Calculated properties

[DFT (PBEsol)] interstitial B at the coincidence interface of C54 TiSi2(001) with bcc Ta(110), one solute per 1.18 nm² of interface, 6:15 commensurate surface cells, twist angle 10.7°, in-plane strains of 1.6% and 0.2% in Ta, axes chosen so that a < b < c (remark: the same calculation in r2SCAN missed its lab check; an idealized interface, with no sites tried inside the Ta; the conductor would break within itself first): Rice-Wang change in the work of separation per solute atom (negative if embrittling) (solute on the TiSi2 fracture surface) = 0.52 eV
[r2SCAN ΔSCF on r2SCAN+rVV10 geometries] bare Si(100), with buckled dimers (p(2×2)), O atom (bonded to C, and to Si of the surface; O-C 1.20 Å, O-surface Si 1.95 Å) of intact adsorbed W(CO)6, coverage 0.85 per nm² (remark: its lab check passed, but had no case like this; at best metastable, as a reacted form is lower; less sure, as electrons probably drifted into a level that the hole pulls down): core-level O 1s binding energy (from the vacuum level of the adsorbate-free surface, calibrated to one measured line) = 538.72 eV
[LAK with a full core hole on r2SCAN geometries] amorphous In-Ga-Zn oxide (In:Ga:Zn = 5:1:3), O atom (neighbours Zn at 1.94 Å (which has 4 O), Zn at 1.98 Å (4 O), Zn at 2.01 Å (4 O), In at 2.28 Å (6 O)), defect-free, quenched sample 2, rearranged to a lower form, 1 eV broadening, energy scale calibrated to ZnO's measured peak (remark: not checked against measurements; a learned potential made the glass): peak cross-section of the O K-edge absorption (1st of 3 peaks) = 0.93 Mb, peak cross-section of the O K-edge absorption (2nd of 3 peaks) = 0.90 Mb, peak cross-section of the O K-edge absorption (3rd of 3 peaks) = 0.54 Mb
[r2SCAN on r2SCAN+rVV10 geometries] amorphous Al2O3, reaction Al-O + H2O → Al-OH + H-O of one molecule with one Al-O bond, at one 1.72 Å bond picked for a low transition state, with the attacked Al bonded to 4 O, and the leaving O to 3 Al at angles of 127° and 148° to the bond (remark: barely checked against measurements; a learned potential made the glass; other bonds change too; probably about 0.2 eV too low, to judge by coupled cluster on molecules; the search is unsure in glasses with a metal; the attacked bond doesn't fully break; includes a lasting rearrangement of the glass; a higher saddle may lie on the way): transition-state energy (relative to the free gas and the empty glass) = -0.18 eV